Compound	Functional	Remark	log10 of the reverse rate constant in s⁻¹ at 300 °C, per site at unit coverages
reaction Rh(EtCp)(CO)2* + O* → Rh(cyclo[C(CHCH3)CHCHCHCH])(CO)2* + OH* on Rh(111)	harmonic transition-state theory on optB88-vdW//rev-vdW-DF2	the same calculation in rev-vdW-DF2 missed its lab check on barriers; a ligand is bound by another atom than usual; the barrier may be too low, as DFT didn't follow the whole path	3.3